Simulation summary

Ruddlesden-Popper dibarium stannate
functional: DD-PBE0 on r²SCAN+rVV10 geometries
calculated band gap: 5.01 eV

a 6-atom Mo cluster on bare AlN(10-10), lowest form found, unreacted with the surface
functional: GGA-PBEsol
remark: the same calculation in r2SCAN+rVV10 missed its lab check; a larger cell may hold a lower, longer shape; the flat form isn't level
binding energy per atom against isolated adatoms (positive if bound): 2.24 eV
energy to detach one atom as an isolated adatom: 3.09 eV
energy per atom relative to the bulk metal: 1.94 eV
binding energy per atom against free atoms (positive if bound): 5.18 eV
energy to split into adsorbed clusters of 4 and 2 atoms: 3.08 eV
energy to split into adsorbed clusters of 3 and 3 atoms: 3.25 eV

a-InGaZnO4 at a low density of 5.24 g/cm³, O atom (bonded to 2 Ga and 1 Zn; 3.06 Å from the defect) at an O vacancy (charge +2; the missing O was bonded to 2 Ga and 1 Zn; nearest metals Zn at 2.8 Å, Ga at 3.0 Å, Ga at 3.1 Å, Ga at 3.1 Å and Zn at 3.1 Å)
functional: r²SCAN
remark: not checked against measurements; a learned potential made the glass; includes a lasting rearrangement of the glass; without the cell's charged background, about 0.2 eV higher per unit of positive charge; with the core hole its sign may differ
initial-state O 1s binding-energy shift (relative to its element's mean in the defect-free film): 0.55 eV
initial-state O 1s binding-energy shift (relative to the same atom without the defect): -0.17 eV

WOBr3 on the (110) surface of tungsten
functional: rev-vdW-DF2
remark: a bond is so stretched that an adsorbate may be little more than its pieces; some starts fell apart, so it may be short-lived
zero-point energy change on adsorption: 0.02 eV
net Bader charge on the adsorbate: -1.34 e
work function change on adsorption (one adsorbate per 1.14 nm²): -0.43 eV
highest harmonic wavenumber of the adsorbate: 690 cm-1

diamond cubic elemental silicon (#227), Au–N complex (Au(Si)–N(Si)), charge +1, spin 1/2, about C1 symmetry, nucleus: Si with 4 Si at 2.32 to 2.36 Å, 6.09 Å from the atom with the most spin
functional: HSE
net spin on the atom (in its Voronoi cell): 0.041 electrons
net s spin on the atom (in its PAW sphere): 0.001 electrons
net p spin on the atom (in its PAW sphere): 0.013 electrons
net d spin on the atom (in its PAW sphere): 0.003 electrons

gaseous AuCl(C2H4), name: chloro(ethylene)gold
functional: ωB97M-V//ωB97X-D3(BJ)
remark: not checked against measurements
vertical ionization energy: 9.70 eV
adiabatic ionization energy: 9.65 eV
vertical electron affinity: 0.08 eV
adiabatic electron affinity: 0.77 eV
anion vertical detachment energy: 2.15 eV

a free-standing (100) film of 8 cation layers cut from tetragonal (P42/nmc) HfO2, indexed on a 3.6 × 3.6 × 5.2 Å cell, with 3 H2O taken up on each face per 37 Å² cell
functional: LDA on r²SCAN+rVV10 geometries
remark: the same calculation in r2SCAN+rVV10 missed its lab check; it may have no barrier to the lower form; only metastable
surface energy (mean of both faces, relative to the crystal and free H2O at 0 K): -0.54 J/m²

GeMgNi (#62)
functional: r²SCAN + Boltzmann transport
remark: this method missed its lab check
phonon-limited resistivity at 673 K (along a): 74.7 μΩ cm
phonon-limited resistivity at 673 K (along b): 30.0 μΩ cm
phonon-limited resistivity at 673 K (along c): 40.3 μΩ cm
phonon-limited resistivity at 673 K (averaged over directions): 41.9 μΩ cm

zinc-blende Si0.5Ge0.5 (#216), Sn(i) migration, an ordered alloy, path: the lowest for long-range travel, charge 0
functional: r²SCAN
remark: not checked against measurements
migration barrier: 1.18 eV

alpha-Al2O3 (R-3c), vacancy of Al, net spin 2 μB at charge -1 and 1 μB at charge -2, in a metastable form at charge -1
functional: r²SCAN
remark: less sure for a partly filled level; such values missed their lab check
emission width at 0 K (electron capture at charge -1): 0.55 eV

amorphous Ta2O5 with 4.7 OH/nm², reaction Ru(tmm)(CO)3 → Ru(tmm)(CO)2* + CO (Ru(tmm)(CO)3 = tricarbonyl(trimethylenemethane)ruthenium) at a full inhibitor layer of ethanol (bound by EtOH + OH* → C2H5O* + H2O; 4.7 per nm²), 1.27 nm² cell
functional: ωB97M-V//r²SCAN+rVV10
remark: not checked against measurements; a surface atom is drawn up, over an unknown barrier; from a constrained structure, not a true saddle; one patch of a glass that a learned potential made; the slab has a lower form
transition-state energy (relative to the separated reactants): 3.16 eV
activation barrier (from the adsorbed state): 3.74 eV
shift of the transition-state energy by the inhibitor (inhibited less uninhibited surface, each at its best site): 2.52 eV

(0001)-oriented wurtzite Al0.75Y0.25N between short-circuited nitrogen-terminated NbN(111) electrodes, 8 cation planes thick, ordered alloy with zigzag chains of the rarer cation, rock-salt NbN strained to fit the film, abrupt single-domain model
functional: LDA on r²SCAN+rVV10 geometries
remark: the same calculation in HSE06 missed its lab check; the electrode is strained by up to 7.4%; an electrode reconstructed
electron barrier (interface that the polarization points away from): 1.94 eV
electron barrier (interface that the polarization points toward): 1.66 eV
hole barrier (interface that the polarization points away from): 0.89 eV
hole barrier (interface that the polarization points toward): 1.17 eV

CF2 on α-cristobalite SiO2(101) with 2.4 trimethylsiloxy and 2.4 OH groups per nm², coverage 0.61 per nm², reacted: CHF2 (with H from the surface, on C)
functional: r²SCAN+rVV10
remark: not checked against measurements; one of several forms of this termination; other products may be lower
reactive adsorption energy from the gas (negative if exothermic): -2.87 eV

electron ionization of gaseous TiCl3(NCO) with neutral loss of TiCl3 to leave NCO⁺ and 2 free electrons
functional: PBE0-D3(BJ)//ωB97X-D3(BJ)
remark: not checked against measurements
thermochemical threshold energy at 0 K: 15.70 eV

system of one He atom and an unsupported 1H-MoS2 monolayer with one vacant S site in its upper face, at the transition state for passing through
functional: r²SCAN+rVV10
height above the sheet's mid-plane: -0.78 Å
lateral distance from the defect's centre: 1.72 Å
Bader charge of He: -0.10 e
shortest distance from the guest He to the sheet's Mo: 1.77 Å
widening of the opening (mean in-plane move of the nearest atoms away from the guest): 0.13 Å
largest displacement of an atom of the sheet: 0.31 Å

one Mo atom on a free-standing 1H-WSe2 sheet missing one complete WSe_6 trigonal prism
functional: rev-vdW-DF2 on r²SCAN+rVV10 geometries
remark: not checked against measurements; the empty opening is metastable; leaving the opening costs more
barrier to pass through the sheet from where it lands: 0.63 eV